compound	system	theory	shortest distance from the molecule's H to an inhibitor's F [Å]	height of the precursor's Ru above the undisturbed layer's top heavy atom [Å]	net Bader charge of the adsorbed molecule [e]
clean Ru(0001)	tricarbonyl(trimethylenemethane)ruthenium adsorbed on a full inhibitor layer of FC6H4NH2 (bound by FC6H4NH2 → C6H5NF* + ½ H2; 2.5 per nm²), 1.57 nm² cell	r2SCAN+rVV10	2.42	-0.4	-0.01